Calculated properties

MnFe6PtN2 (Fm-3m) / r2SCAN / crystallographic density D_x: 9.02 g/cm³ / decomposition energy ΔE_d (compound minus competing phases): 97 meV atom⁻¹ / atomization energy per atom: 4.79 eV atom⁻¹ / N(E_F): 0.64 per eV per atom
YSeF (P4/nmm) / r2SCAN / crystallographic density D_x: 5.84 g/cm³ / atomization energy per atom: 5.69 eV atom⁻¹